Calculated properties

We ran HSE06 on SrScS2 [P4/mmm] (remark: doubtful: it includes the strain energy of another functional's geometry) and found that its energy relative to the R$\bar{3}$m ordering is 167.2 meV/atom.

When cubic InGeTe$_2$ [Fd$\bar{3}$m] is calculated with BEEF-vdW (remark: doubtful: it includes the strain energy of another functional's geometry), the energy relative to the R$\bar{3}$m ordering is 2.082 meV/atom.

We ran WC on La4AgZn2Al [C2] (remark: doubtful: it includes the strain energy of another functional's geometry) and found that its energy relative to the R$\bar{3}$m ordering is 0.698 meV/atom.

When TiAg [Fd-3m] is calculated with AM05 (remark: doubtful: it includes the strain energy of another functional's geometry), the energy relative to the R$\bar{3}$m ordering is 124.7 meV/atom.

We ran SevenNet-l3i5 (machine-learned potential) on Lu2NO [P4/mmm] and found that its energy relative to the R$\bar{3}$m ordering is 30.96 meV/atom.

When tetragonal La$_2$AsBi [P4/mmm] is calculated with SG4 (remark: doubtful: it includes the strain energy of another functional's geometry), the energy relative to the R$\bar{3}$m ordering is 57.07 meV/atom.

When monoclinic Ba$_2$Ir$_3$Pt intermetallic [C2/c] is calculated with GGA-PBEsol (remark: doubtful), the energy relative to the R$\bar{3}$m ordering is 1.672 meV/atom.

When rhombohedral CaZrN$_2$ (calcium zirconium nitride) [R$\bar{3}$m] (P2/m order with 50% unlike pairs) is calculated with GGA-PBEsol, the energy relative to the R$\bar{3}$m ordering is 0.000 meV/atom.